LDA run on lead orthosilicate (space group I4/mmm, no. 139) finished: E_form = -1.87 eV/atom [expt.: Pb2SiO4 (phase not stated): formation enthalpy = -1363.1 kJ/mol, or -2.0182 eV/atom (298 K)]
r2SCAN+rVV10 run on Bi5SbSe6 (space group P3m1, no. 156) (remark: doubtful: it includes the strain energy of another functional's geometry) finished: E_form = -0.32 eV/atom